First-principles data

Q: What does r²SCAN+rVV10 give for a short-circuited Ru(0001)/wurtzite Al₀.₆₇Sc₀.₃₃N(0001)/Ru(0001) capacitor (8 cation planes thick, ordered alloy with zigzag chains of the rarer cation, hcp Ru strained to fit the film, abrupt single-domain model, with 2/3 N added for each outermost cation at its top interface, polarized away from the top interface, at the interface that the polarization points toward) (remark: not checked against measurements)?
A: The interfacial separation (outermost film cations to first electrode plane) is 2.53 angstrom, the buckling Δz of the first electrode plane is 0.23 angstrom, the Bader charge per unit area of the electrode half nearer the interface is -4.05 e/nm², the average atoms-in-molecules (AIM) charge q(N) of the film's outermost nitrogen is -2.19 e and the Δz_max of the film's N beyond its outermost cations is -0.39 angstrom.

Q: What does r2SCAN give for interstitial-type O defect near the boundary of non-crystalline HfO₂ on non-crystalline InGaZnO₄ (0.0 Å into the amorphous HfO2 from interface 1, bonded to 2 O at charge +2, bonded to 1 Ga + 1 Hf + 1 Zn at charge -2, Fermi level at the VBM of amorphous InGaZnO4, against O2 molecules) (remark: one site in one model; not checked against measurements)?
A: The defect formation energy in charge state +1 is 0.07 eV.

Task: estimate the rev-vdW-DF2 result for an ordered monolayer of the phosphonic acid C6H6F9O3P (R-PO(OH)2 → RPO3H* + H*, R = 1H,1H,2H,2H-perfluorohexyl, H* on a surface anion) on clean GaN(101̄0) (surface density 2.43 molecules per nm², 2 in each cell) (remark: this kind of calculation missed its lab check; such changes were mostly too negative; protons moved, so the layer isn't quite the equation's product).
Answer: work function change upon coating (vacuum level shift, no band bending) 1.14 eV

Task: estimate the r2SCAN result for CaO (burnt lime) (Fm3̄m) (pure shear stress on the (111) plane in the [112̄] direction) (remark: past the first instability in r2SCAN).
Answer: strain along the plane normal under 42% shear 11.7 %, strain along the plane normal under 45.5% shear 13.2 %, strain along the plane normal under 49% shear 14.6 % and strain along the plane normal under 52.5% shear 16.0 %

Q: What does r²SCAN on rescaled PBEsol geometries give for an unsupported nanowire of diameter 0.47 nm with its axis along [111], made of Co (cobalt metal) (Fm3̄m) (10 atoms in one repeat length) (remark: partly reconstructed from the ideal cut; a lower magnetic state may have been missed; the density wasn't fully converged)?
A: The density of states at the Fermi level is 0.765 states/(eV atom).

Task: estimate the r²SCAN-D4//ωB97X-D3(BJ) result for the product complex of the gas-phase ligand exchange Ru(CH2CHCH2)2(cod) + Si2H6 → RuH(CH2CHCH2)(cod) + CH2CHCH2SiH2SiH3 (singlet; cod: 1,5-cyclooctadiene) (remark: not checked against measurements).
Answer: enthalpy relative to the separated reactants at 298 K -23.1 kJ mol⁻¹

Q: What does transition-state theory on r²SCAN+rVV10 with PBEsol's prefactor give for a single Au adatom on Rh(111) under 1.5% of biaxial tension (remark: not checked against measurements; the slab's magnetism may be an artefact; only a scale, as the barrier is under 3 kT)?
A: The site-to-site jump frequency per path along the easiest direction at 250 °C is 5.9e+10 s⁻¹ and the site-to-site jump frequency per path along the easiest direction at 400 °C is 1.1e+11 s⁻¹.

Q: What does r²SCAN on HSE06 geometries give for Se on the O site (Se_{O}) in monoclinic gallium sesquioxide (charge +3, spin 1/2, on the O site with 3 Ga at a mean 1.91 Å, about C1 symmetry, nucleus: Se with 1 O at 1.78 Å and 3 Ga at 2.51 to 2.89 Å, part of the defect and with the most spin) (remark: this charge is never the stable one; the isotropic part lacks core polarization; in a test radical the isotropic part was over 25% off the all-electron value)?
A: The isotropic ⁷⁷Se hyperfine coupling constant is 108 MHz and the uniaxial hyperfine parameter (A∥ − A_iso)/2 of selenium-77 is 341 MHz.